| Formula | Space group | System | Theory | Remark | Result |
|---|---|---|---|---|---|
| GeSi₇ | P4̄3m | -1.2% equibiaxial strain in (001) | Tersoff (force field) | - | strain energy 2.634 meV per atom; avg. in-plane stress (+ = tension) -1.744 GPa |
| AgCoO₂ | R3̄m | +1.5% [0001] uniaxial strain | GGA-PBEsol | - | strain energy 2.161 meV per atom; uniaxial normal stress (compression negative) 4.251 GPa |
| Ni₆GeSi | P4/mmm | -1% equibiaxial strain in (001) | PET-OMAD-S (machine-learned potential) | - | strain energy 2.223 meV per atom; avg. in-plane stress (+ = tension) -3.448 GPa |
| H₄NF Ih | - | -1% equibiaxial strain in (0001) | LDA | - | strain energy 0.201 meV per atom; avg. in-plane stress (+ = tension) -0.369 GPa |
| Pb₂AlNbO₆ | P4/mmm | biaxially strained by +3.6% in the (110) plane, cell otherwise fixed | MACE-MPA-0 (machine-learned potential) | - | strain energy 36.50 meV per atom; avg. in-plane stress (+ = tension) 11.74 GPa |
| BaPbHf₂O₆ | P4/mmm | -4.5% equibiaxial strain in (001) | GGA-PBEsol | doubtful | strain energy 83.90 meV per atom |
| TiSiN2O | Cc | -0.5% uniaxial strain along [001] | GGA-PBEsol | - | strain energy 0.142 meV per atom; uniaxial normal stress (compression negative) -0.622 GPa |
| ScBiO3 | Cc | -3.6% biaxial strain in the (100) plane | r²SCAN | doubtful | strain energy 24.94 meV per atom; avg. in-plane stress (+ = tension) -8.101 GPa |
| Zr₄Cu₄HgGe | Cmmm | biaxially strained by +1% in the (010) plane, cell otherwise fixed | SevenNet-0 (machine-learned potential) | - | strain energy 2.993 meV per atom; avg. in-plane stress (+ = tension) 2.684 GPa |
| Zn₅Se₂Te₃ | R3m | +2% equibiaxial strain in (101̄0) | SevenNet-0+D3(BJ) (machine-learned potential) | - | strain energy 4.651 meV per atom; avg. in-plane stress (+ = tension) 1.431 GPa |
| HgCd2S2Se | P3m1 | -0.8% biaxial strain in the (0001) plane | Stillinger-Weber (force field) | - | strain energy 1.265 meV per atom; avg. in-plane stress (+ = tension) -0.997 GPa |
| Hg₂ClI | I4mm | +3% strain along the [110] axis, no transverse cell relaxation | LDA | - | strain energy 3.250 meV per atom; uniaxial normal stress (compression negative) 1.109 GPa |